Calculations on orthorhombic PbRh₂SiY₂ in Imma with SCAN+rVV10 (remark: doubtful: it includes the strain energy of another functional's geometry) yield an energy of mixing from YRhSi and YRhPb in the P4/nmm structure of 54.04 meV/atom.